Compound	Space group	Theory	Result
V3C4	Immm	GGA-PBEsol	volume 7.7 Å³ per atom
Zr3S5Te	P31m	rVV10	elastic stiffness constant C33 34.56 GPa; elastic stiffness constant C44 8.37 GPa; maximum phonon frequency at Γ (simulation cell) 299.7 cm⁻¹; Hill-averaged Poisson ratio 0.237